DFT results

compound & symmetry & system & method & remark & result \\
\hline
cubic LaYOs$_{4}$ & F-43m & $\mathrm{Lu_{Y}}$, 1 in every 4 substituted & BLYP & doubtful: it includes the strain energy of another functional's geometry & energy of substitution 0.07 eV \\
hexagonal Ti$_{5}$Sb$_{3}$ & P6$_{3}$/mcm & $\mathrm{Sc_{Ti}}$ (8-fold site), 1 in every 20 substituted & DFT (r2SCAN) & - & energy of substitution -0.02 eV \\
tetragonal LaRu$_{2}$Ga$_{2}$B & P4/mmm & - & DFT (PBEsol) & - & density of states N(E) averaged over approximately E$_{F}$ ± 0.4 eV 0.352 states/eV per atom \\
tetragonal NbPt$_{9}$Ga$_{2}$ & P4/mmm & $\mathrm{Cd_{Ga}}$, 1 in every 4 substituted & DFT (r2SCAN) & - & density of states N(E) averaged over approximately E$_{F}$ ± 0.4 eV 0.468 states/eV per atom \\
tetragonal Ga$_{6}$AlN$_{7}$ & I-4m2 & - & HSEsol & - & calculated largest energy gap near the Fermi level 3.392 eV; calculated energy of the lowest unoccupied state relative to the highest occupied state 3.392 eV \\
monoclinic CuHgO$_{2}$ & C2/m & (010) surface, d$_{slab}$ = 6.0 Å & DFT (r2SCAN) & - & net spin moment 0.00 μB/atom \\
tetragonal WPt$_{6}$Au & P4/mmm & neutral $\mathrm{V_{Pt}}$ (next to 4 Au and 8 Pt), relative to the pure elements, supercell of 32 atoms & PET-MAD-S 1.6 (machine-learned potential) & - & ΔE$_{f}$ 1.32 eV \\
tetragonal CaMnSb$_{2}$ & P4/nmm & - & TM & not the ground state & density of states N(E) averaged over approximately E$_{F}$ ± 0.2 eV 0.564 states/eV per atom; spin polarisation near the Fermi level -2.11 %; max. atomic spin moment m$_{s}$ 3.355 Bohr magnetons \\
BeZn3SeTe3 & Cm & (010) surface, 8.3 Å film & DFT (PBEsol) & - & surface formation energy 0.30 J/m2 \\
Zr3TaSe7Te & Cm & neutral Te interstitial, 36-atom cell & rev-vdW-DF2 & - & density of states N(E) averaged over approximately E$_{F}$ ± 0.4 eV 0.299 states/eV per atom \\
tetragonal TaMoN & P4/nmm & $\mathrm{Cd_{Ta}}$, 1 in every 8 substituted & optB88-vdW & - & density of states N(E) averaged over approximately E$_{F}$ ± 0.4 eV 0.295 states/eV per atom \\
Ba3Ag5 & Cmcm & - & DFT (r2SCAN) & - & density of states N(E) averaged over approximately E$_{F}$ ± 0.4 eV 0.466 states/eV per atom \\
delafossite ScCuO2 & R-3m & Ge substituting for Cu, 1 in 7 & DFT (r2SCAN) & - & energy of substitution 1.42 eV \\
rhombohedral Pd$_{2}$Ni$_{3}$ & R-3m & (10-11) surface, d$_{slab}$ = 4.5 Å & vdW-DF2 & - & vacuum work function 5.34 eV \\
YAu3 & Pmmn & Cu substituting for Au (site 1 of 2), 1 in 24 & r²SCAN+SOC & doubtful: it includes the strain energy of another functional's geometry & energy of substitution 0.74 eV \\
tetragonal RuPt$_{8}$ & I4/mmm & (110) surface, d$_{slab}$ = 11.7 Å & r²SCAN+SOC & doubtful: it includes the strain energy of another functional's geometry & surface formation energy 1.94 J/m2 \\
rhombohedral AgZn$_{5}$Ga$_{4}$ & R-3m & - & DFT (r2SCAN) & - & a 2.985 Å; lattice parameter c 62.13 Å \\
V2GaC & R3m & - & MACE-MPA-0 (machine-learned potential) & - & bulk modulus K 163 GPa \\
tetragonal In$_{2}$PBi & I-42d & (110) surface, d$_{slab}$ = 4.5 Å & DFT (r2SCAN) & - & calculated band gap 1.55 eV \\
rhombohedral CaTlTeI & R3m & two-dimensional crystal, 3-layer stack & hybrid DFT (HSE06) & - & calculated band gap 0.00 eV \\
tetragonal HfCrN & P4/nmm & (100) surface, d$_{slab}$ = 7.7 Å & SevenNet-0 (machine-learned potential) & - & surface formation energy 2.16 J/m2 \\
Cd2Zn2S3Te & R3m & Se substituting for Te, 1 in 4 & DFT (r2SCAN) & - & energy of substitution -0.85 eV \\
NbPd2Al3 & P4/mmm & (101) surface, 14.1 Å film & DFT-LDA & - & density of states N(E) averaged over approximately E$_{F}$ ± 0.2 eV 0.414 states/eV per atom \\
cubic Pd$_{2}$CuAs & Fm-3m & - & DFT (PBEsol) & - & density of states N(E) averaged over approximately E$_{F}$ ± 0.4 eV 0.423 states/eV per atom \\
orthorhombic Mg$_{3}$V$_{2}$O$_{8}$ & Cmce & $\mathrm{W_{V}}$, 1 in every 4 substituted & AM05+U & - & net spin magnetic moment per cell 1 Bohr magnetons; max. atomic spin moment m$_{s}$ 0.966 Bohr magnetons \\
TaS$_{2}$ & - & $\mathrm{N_{S}}$ in a sheet, dopant: N, 7.14% & DFT (r2SCAN) & - & thickness between the outermost atoms 3.178 Å; mean distance between the dopant and its 3 nearest neighbours 1.996 Å; relative change in area per atom -0.190 % \\
hexagonal NaGeP & P6$_{3}$mc & (11-20) surface, d$_{slab}$ = 7.2 Å & DFT (r2SCAN) & - & electron affinity (EA) 3.06 eV \\
BiSeBr & - & two-dimensional crystal & DFT (PBEsol) & doubtful & ionization potential 6.17 eV \\
monoclinic Mg$_{2}$PdAu$_{6}$ & C2/m & (010) surface, d$_{slab}$ = 5.9 Å & hybrid DFT (HSE06) & - & density of states N(E) averaged over approximately E$_{F}$ ± 0.2 eV 0.319 states/eV per atom \\
tetragonal CaGa$_{4}$ & I4/mmm & (100) surface, d$_{slab}$ = 10.8 Å & r²SCAN+D3(BJ)-ATM & doubtful & density of states N(E) averaged over approximately E$_{F}$ ± 0.2 eV 0.338 states/eV per atom \\
Hf6MoAl & I4/mmm & - & DFT (r2SCAN) & - & cell volume per atom 20.4 A^3/atom \\
tetragonal Cs$_{2}$WOBrCl$_{4}$ & I4mm & - & DFT (r2SCAN) & doubtful: the average over energy may be far from the value at the Fermi level itself, and can even change the other way & density of states N(E) averaged over approximately E$_{F}$ ± 0.4 eV 0.298 states/eV per atom \\